TiZr₂C [P6̄m2], B_{C} center, 1 in 8 / r2SCAN+SOC (remark: doubtful: the average over energy may be far from the value at the Fermi level itself, and can even change the other way) / electronic density of states near the Fermi level (within about 0.4 eV) 0.766 states/eV per atom
Ga₄InNAs₄(112̄0) surface [R3m], 7.8 Å film / DFT (r2SCAN) / calculated minimum vertical band gap 1.180 eV
BeCN2 [I-42d], Sb substituting for Be, 1 in 12 / DFT (PBEsol) / calculated max. energy gap near E_F 1.766 eV / calculated HOMO-LUMO gap 0.736 eV
SnNaF₂Cl [P2₁/m] / HISS / calculated minimum vertical band gap 5.132 eV
Sc₅Te₃ [P6₃/mcm] / PET-OMAD-S (machine-learned potential) / elastic stiffness coefficient c44 21.65 GPa / Voigt-Reuss-Hill Poisson ratio ν_VRH 0.340
Fe4Pt3Ni [P4/mmm], (110) surface, 9.4 Å film / SOGGA (remark: doubtful: it includes the strain energy of another functional's geometry) / surface energy σ 2.64 J m-2
Ir₄Fe₅ [I4/mmm] / DFT (r2SCAN) (remark: not the ground state) / elastic stiffness coefficient c13 193.4 GPa / elastic stiffness coefficient c33 309.8 GPa / elastic stiffness coefficient c44 135.6 GPa / largest atomic spin magnetic moment 3.080 Bohr magnetons / Voigt-Reuss-Hill Poisson ratio ν_VRH 0.323 / polycrystalline P-wave velocity 4.880 km/s
BiMgS₂Br, (100)-cut slab, about 13 Å thick (on the ordered crystal's own axes), with In for the outermost Bi / hybrid DFT (HSE06) / calculated minimum vertical band gap 2.780 eV
Zr₂S₃ [R3̄], neutral Hᵢ center, 40-atom cell, Zr-rich / DFT (r2SCAN) / E_f 0.54 eV
Al₈In(001) surface [I4/mmm], 4.0 Å film / DFT (r2SCAN) / surface energy σ 0.92 J m-2
B11 AgTi, W_{Ag} center, 1 in 16 / rMS-RPBEl / electronic density of states near the Fermi level (within about 0.4 eV) 0.622 states/eV per atom
HgCd₅S₃Se₃ [Cm] / DFT (PBEsol) / mean atomic volume 26.6 Å3/atom
ordered In₀.₆Al₀.₂Ga₀.₂P [Pm] / AM05 (remark: doubtful: it includes the strain energy of another functional's geometry) / enthalpy of formation -0.27 eV atom⁻¹
W₄NbTiN₆ [Pmm2], C_{N} center (site 1 of 4), 1 in 12 / DFT (r2SCAN) / electronic density of states near the Fermi level (within about 0.4 eV) 0.370 states/eV per atom
Zr₇Hf₂(101̄0) surface [P6̄2m], 7.5 Å film / DFT (PBEsol) / electron work function 4.23 eV
Li₃PSe₄ [I4̄2m] / PBEsol+D3(BJ) (remark: doubtful: it relaxed to a cell whose proportions differ from the given one's by over 8%) / median optical transition energy 5.206 eV
InLa₃Mg₂(110) surface [P4/mmm], 5.5 Å film / DFT (PBEsol) / surface energy σ 0.86 J m-2
In₃ZnEu₂ [Cm] / hybrid DFT (HSE06) / calculated energy band gap 0.00 eV
GaCu₂RhSc₄(101̄0) surface [R3̄m], 6.6 Å film / BLYP (remark: doubtful: it includes the strain energy of another functional's geometry) / surface energy σ 1.23 J m-2
SnCuPdPt [I4̄m2], Ag_{Pt} center, 1 in 8 / SevenNet-0 (machine-learned potential) / substitution energy E_sub 0.91 eV
AlCo₃Ti₂(100) surface [Cmmm], 8.2 Å film / DFT (r2SCAN) (remark: doubtful) / net magnetic moment μ 0.23 μ_B/atom
InSnRbCl₆(112̄0) surface [P312], 3.5 Å film / hybrid DFT (HSE06) / calculated minimum vertical band gap 3.970 eV
RbAg3Se2 [C2/m] / revTPSS (remark: doubtful: it includes the strain energy of another functional's geometry) / enthalpy of formation -0.39 eV atom⁻¹
Ag₂GeTe₃ [Cmc2₁] / hybrid DFT (HSE06) / conduction-band effective mass 0.09 m_0